## 1T-PtTe₂
PBE+D3(BJ) results
remark: without LO-TO splitting
highest phonon wavenumber at q = 0 (without LO–TO splitting): 170 cm^-1

## tetragonal Ca₂ZrTiO₆ (space group P4/mmm)
DFT (PBEsol) results
remark: doubtful
CBM effective mass: 0.65 m_0

## rhombohedral Sr₃LaCoO₆ (space group R3̄c)
PBE+U results
E_f: -2.85 eV per atom

## tetragonal ZnCdCuO₃ (space group P4mm)
r2SCAN meta-GGA results
magnetic moment: 0.04 μ_B/atom

## trigonal W₂S₃Se (space group P3m1)
WC results
calculated energy gap: 0.77 eV

## tetragonal Li₅FBr₄ (space group I4/mmm)
DFT (PBEsol) results
E_f: -1.78 eV per atom

## hexagonal ZrTiN₂ (space group P6̄m2)
DFT (PBE) results
volume: 10.9 Å³/atom

## trigonal ScBN₂ (space group P3m1), at 5 GPa
DFT (PBE) results
remark: doubtful
CBM effective mass: 0.98 m_0

## BeHgZn2Te4 (space group C2), +0.8% biaxial strain in the (001) plane
PBE+D3(BJ) results
calculated smallest direct gap: 1.001 eV

## ScNbMo2 (space group P2/m)
DFT (PBEsol) results
density of electronic states g(E) within roughly 0.2 eV on either side of the Fermi level: 0.995 states/eV per atom
mean carrier speed at the Fermi energy: 4.025 10⁵ m/s

## hexagonal MnAu₃B₂C₂ (space group P6̄m2)
DFT-LDA results
density of electronic states g(E) within roughly 0.2 eV on either side of the Fermi level: 0.498 states/eV per atom

## monoclinic Mg₃Cd₄HgSe₈ (space group Pm)
DFT-LDA results
E_f: -0.75 eV per atom

## AuCu5Sn6 (space group P-3m1), -1.5% biaxial strain in the (10-10) plane
PET-OMat-S (machine-learned potential) results
volume: 19.9 Å³/atom

## orthorhombic Li₅Cl₄Br (space group Immm), at 5 GPa
DFT (PBEsol) results
unit cell dimension a: 3.494 Å
b: 4.949 Å
cell length c: 17.47 Å
volumetric mass density: 2.819 g/cm³
mean nearest-neighbor separation: 2.433 Å
smallest first-neighbour distance of bromine: 2.474 Å

## tetragonal La₄PbSb₂ (space group I4̄2d), (001)-plane biaxial strain: +0.8%
SevenNet-0 (machine-learned potential) results
volume: 33.7 Å³/atom

## tetragonal Ni₂NCl (space group P4̄m2)
DFT (PBEsol) results
density of electronic states g(E) within roughly 0.2 eV on either side of the Fermi level: 0.545 states/eV per atom
mean carrier speed at the Fermi energy: 1.457 10⁵ m/s
Voigt–Reuss–Hill shear modulus: 26.92 GPa
modulus of elasticity (Hill average): 74.60 GPa
elastic stiffness constant C11: 177.4 GPa
elastic stiffness constant C12: 22.73 GPa